ordered Zr₀.₅Ti₀.₅MoN in Pm, No. 6 by hybrid DFT (HSE06) → computed band gap 0.00 eV
LiNbO3-type MgTiO3 in R3c, +1% uniaxial strain along [11-20] by PET-OMat-S (machine-learned potential) → energy relative to the unstrained cell 0.746 meV/atom, uniaxial stress, positive in tension 2.225 GPa
delafossite ScCuO₂ in R3̄m, No. 166, -0.8% [11̄00] uniaxial strain by DFT-PBEsol (remark: without LO-TO splitting) → highest zone-center phonon 694 cm⁻¹
CuNiP in F-43m by DFT-PBEsol → elastic constant C44 69.88 GPa, Drude plasma energy (mean over directions) 7.349 eV, resistivity times mean free path, ρλ (mean over directions) 6.227 10⁻¹⁶ Ω m², Poisson's ratio (Hill average) 0.340, longitudinal speed of sound in a polycrystal 6.078 km/s, transverse speed of sound in a polycrystal 2.991 km/s
K₂PdS₂ in Immm, No. 71 by HSE06@PBE → computed band gap 2.21 eV
CoPdAgIn in Pmmm, No. 47, [001], [010] shear strain component = +1.5% by vdW-DF-C09 (remark: doubtful: it relaxed to a cell whose proportions differ from the given one's by over 8%) → magnetic moment 0.25 μB per atom
SrGaPO in P3m1, No. 156 by GW (G₀W₀@r²SCAN) → computed smallest direct gap 3.327 eV
AgHg2InSe4 in I-42m, -3% biaxial strain in the (001) plane, other dimensions held by r²SCAN+D3(BJ) → computed band gap 0.00 eV
ZrSn₂ in I4/mcm, No. 140 by PET-MAD-S 1.6 (machine-learned potential) (remark: doubtful; without LO-TO splitting) → highest zone-center phonon 222 cm⁻¹
FeGaSi in F4̄3m, No. 216, using the FeGaGe cell parameters by DFT (r2SCAN) (remark: doubtful: the cells may be in different spin or electronic states, so their differences needn't come from the stated change; without LO-TO splitting) → highest zone-center phonon 295 cm⁻¹
NaSrZnBi in F4̄3m, No. 216 by SevenNet-0 (machine-learned potential) → shear modulus (Hill average) 5.79 GPa, Young's modulus (Hill average) 16.12 GPa, elastic constant C11 29.59 GPa, elastic constant C12 22.86 GPa, elastic constant C44 8.32 GPa, Poisson's ratio (Hill average) 0.393
PtGaAgZn in P4mm by hybrid DFT (HSE06) → lowest optical phonon at the zone centre (negative if imaginary) 47.68 cm⁻¹
Pt2AgCu3 in P4/mmm by EAM (force field) (remark: doubtful: it relaxed to a cell whose proportions differ from the given one's by over 8%) → bulk modulus 149 GPa
TiCdGa₂ in P4/mmm, No. 123 by DFT (r2SCAN) → formation energy -0.25 eV per atom
ordered In₀.₁₂₅Ga₀.₅Al₀.₃₇₅As in R3m, No. 160 by DFT (r2SCAN) → density 4.746 g/cm³, mean distance to the nearest neighbour 2.462 Å, lattice constant a 4.048 Å, lattice constant c 79.42 Å, mean distance from the As site to its 4 nearest neighbours 2.481 Å
TiV₂MoO₆ in R3, No. 146, -2.4% (112̄0) biaxial strain by MS-B86bl (remark: doubtful) → largest spin moment on one atom 2.034 μB
ordered Ga₀.₂₅Al₀.₇₅P₀.₅As₀.₅ in Amm2, No. 38, P = 2 GPa by DFT-PBEsol (remark: without LO-TO splitting) → highest zone-center phonon 432 cm⁻¹
beryllium nitride in P6₃/mmc, No. 194 by DFT (r2SCAN) → density 2.698 g/cm³, mean distance to the nearest neighbour 1.685 Å, lattice constant a 2.836 Å, lattice constant c 9.728 Å, mean distance from the Be site to its first shell of neighbours 1.735 Å; vs measured: density = 2.71 g/cm³ (β, hexagonal, theoretical density), a = 2.841, c = 9.693 Å (hexagonal high-temperature form)
AlAu in P6̄m2, No. 187, (3,3) superlattice by DFT-PBEsol → volume 16.7 Å³ per atom
Sc₂RuCo in P4/mmm, No. 123 by DFT (LDA) → formation energy -0.49 eV per atom
TiCo₂In in Fm3̄m, No. 225 by DFT (LDA) → formation energy -0.34 eV per atom
TaW2MoSi8 in Cmmm by optB86b-vdW → volume 13.8 Å³ per atom
Pd2In3 in P-3m1, -2.4% biaxial strain in the (0001) plane, other dimensions held by HSE03 → density of states within about 0.2 eV of the Fermi level 0.237 states/eV per atom
Pd₂PtSn in P4/mmm, No. 123 by RPA@r²SCAN → energy of mixing from Pt3Sn and Pd3Sn in the Pm-3m structure -20.56 meV/atom
Cu₂SnCl₆ in R3, No. 146, +1.5% (0001) biaxial strain by HSE06+D3(BJ) → volume 23.0 Å³ per atom
NiSi₂P₃ in Imm2, No. 44 by MACE-MPA-0 (machine-learned potential) (remark: without LO-TO splitting) → highest zone-center phonon 391 cm⁻¹
InWO₄ in Cmmm, No. 65 by DFT-PBEsol → volume 12.1 Å³ per atom
Ga₇P₅As₂ in R3m, No. 160 by HSE03 → computed smallest direct gap 1.773 eV
ZrTa₂Nb₃ in P4/mmm, No. 123 by revTPSS → density of states within about 0.2 eV of the Fermi level 1.525 states/eV per atom
CdZn3TeSe3 in Pm by DFT (r2SCAN) → volume 25.6 Å³ per atom
ordered BaHf₀.₅Zr₀.₅O₃ in Fm3̄m, No. 225 by DFT-PBEsol (remark: without LO-TO splitting) → highest zone-center phonon 804 cm⁻¹
ordered Cd₀.₅Mg₀.₅S₀.₂₅Te₀.₇₅ in P3m1, No. 156 by SCAN → volume 31.3 Å³ per atom